A (11-20)-oriented surface of Sc2C in P-3m1, No. 164 (8.2-Å-thick slab) was studied in HSEsol, where its electronic DOS in a window of about ±0.2 eV centered on the Fermi energy equals 0.455 states/eV per atom.